Computed values

1. monoclinic HfO2 in P21/c, #14, N incorporated on the O sublattice paired with the Li interstitial, charge +1, spin 1/2, on the O site with 3 Hf at a mean 2.08 Å, about C1 symmetry, nucleus: O with 3 Hf at 2.05 to 2.14 Å, 2.81 Å from the atom with the most spin: DD-PBE0 on HSE06 geometries (remark: this charge is never the stable one) a_iso(¹⁷O) -8.50 MHz, ¹⁷O anisotropic HFCC A_aniso (A∥ = A_iso + 2A_aniso) -5.51 MHz, nuclear quadrupole coupling constant of ¹⁷O 0.70 MHz, Voronoi atomic spin population ρ 0.033 electrons